DFT results

monoclinic Al₂ScB₅N₈ (Cm) by DFT-r2SCAN => density 3.477 g/cm³, mean distance to the nearest neighbour 1.655 Å, lattice constant a 9.721 Å, lattice constant b 5.660 Å, lattice constant c 4.914 Å, β of the conventional cell 110.6 °
monoclinic GaInSbAs (Pm) by DFT-PBE => density 5.290 g/cm³, mean distance to the nearest neighbour 2.632 Å, lattice constant a 7.601 Å, lattice constant b 4.387 Å, lattice constant c 14.57 Å, β of the conventional cell 99.91 °
orthorhombic Pb₄Au₃PdNa₄ (C222) by DFT-PBEsol => density 9.576 g/cm³, mean distance to the nearest neighbour 2.916 Å, lattice constant a 9.554 Å, lattice constant b 10.48 Å, lattice constant c 5.607 Å, mean distance from Au to its 10 nearest neighbours 2.976 Å
hexagonal Ta₃W₂VC₆ (P-6) by DFT-PBEsol => density 12.85 g/cm³, mean distance to the nearest neighbour 2.101 Å, lattice constant a 5.164 Å, lattice constant c 5.782 Å, mean distance from V to its 6 nearest neighbours 2.081 Å, mean distance from W to its 6 nearest neighbours 2.133 Å